DFT results

| Compound | Space group | System | Theory | Remark | Density of states within about 0.2 eV of the Fermi energy [states/eV per atom] |
|---|---|---|---|---|---|
| Ag3Al | C2/m | (100) surface, 8.0 Å film | DFT-r2SCAN | doubtful: the cells may differ in a second way, such as a distortion that only some of them made, so their differences needn't come from the stated change | 0.338 |